First-principles data

Crystal & Case & Method & Remark & Core-level Al 2p binding-energy shift (relative to the perfect crystal) [eV] & Final-state (screening) part of the Al 2p shift (relative to the perfect crystal) [eV] \\
\hline
alpha-alumina & Sb$_{\mathrm{Al}}$ defect, charge -2, atom: Al with 6 O at 1.88 to 2.21 Å, 2.7 Å from the defect & r2SCAN ΔSCF & such values missed their lab check, which had only other elements; less sure, as charge may have moved towards the hole & -0.96 & -0.51 \\